Q: What does RPBE//rev-vdW-DF2 give for the cleavage of chain-like *C6 into *CCCC and *C2 on the (0001) facet of Ru (chain-C6: a chain of bare carbon atoms)?
A: The activation energy from the adsorbed reactant is 1.33 eV.

Task: estimate the PBEsol ΔSCF on r2SCAN+rVV10 geometries result for a C atom (bonded to O, and to Ir of the surface) of intact adsorbed CO on clean Ir(111) (coverage 0.98 per nm²).
Answer: C 1s binding energy (referenced to the Fermi level, calibrated to one measured line) 286.13 eV

Q: What does rev-vdW-DF2 give for SiHN(C(CH3)(NCH(CH3)2))(CH(CH3)2) adsorbed on Ni/Si-terminated NiSi(010) (axes b < a < c)?
A: The intramolecular Si–H bond length of the adsorbed species is 1.50 Å.

Task: estimate the transition-state theory on rev-vdW-DF2//r2SCAN+rVV10 result for the reaction [C2H3O2]* + Hf(NMe2)4 → NMe2* + [C2H3O2]Hf(NMe2)3 (Hf(NMe2)4 = tetrakis(dimethylamido)hafnium) at a full inhibitor layer of acetic acid (bound by AcOH + NH2* → C2H3O2* + NH3; 4.3 per nm²) on amorphous Si3N4 with 4.3 NH2 and 4.3 NH per nm² (1.16 nm² cell, gas at 10 Pa) (remark: not checked against measurements; an unconfirmed saddle; its edge-sharing tetrahedra may be unusually reactive; one patch of a glass that a learned potential made; the slab has a lower form; with estimated vibrations).
Answer: log10[k(250 °C)/s⁻¹] for the adsorbed precursor state reacting -8.0

Q: What does DD-PBE0 on HSE06 geometries give for a complex of substitutional O on the N site and a H interstitial defect in w-AlN (charge +1, spin 1/2, about Cs symmetry, nucleus: Al with 4 N at 1.88 to 1.90 Å, 3.96 Å from the atom with the most spin, mean of 2 alike) (remark: this charge is never the stable one)?
A: The Voronoi atomic spin population ρ is 0.013 electrons.

Q: What does GGA-PBEsol give for a single W adatom on W(110) under 1.5% of biaxial tension (remark: the same calculation in r2SCAN+rVV10 missed its lab check on metal adatoms)?
A: The adsorption energy relative to the free atom (negative = bound) is -7.830 eV.

Q: What does r²SCAN give for monoclinic Hf<sub>0.5</sub>Zr<sub>0.5</sub>O<sub>2</sub> of space group P21/c doped with Y (3.12% of cation sites) and Gd (3.12% of cation sites), compensated by vacancies on 1.56% of O sites (stress-free, one quasi-random Hf15Zr15YGdO63 cell) (remark: not checked against measurements)?
A: The pseudocubic lattice parameter, shortest axis is 5.171 Å, the median of the three pseudocubic lattice parameters is 5.212 Å and the pseudocubic long-axis length is 5.339 Å.

Task: estimate the r2SCAN+rVV10 result for a short-circuited TiC(111)/GaN(0001)/TiC(111) capacitor with a wurtzite film and Ti-terminated electrodes (8 cation planes thick, rock-salt TiC strained to fit the film, abrupt single-domain model, planes counted from the interface that the polarization points away from) (remark: not checked against measurements).
Answer: out-of-plane polar cation–anion displacement in cation layer 7 0.68 Å and out-of-plane polar cation–anion displacement in cation layer 8 -0.99 Å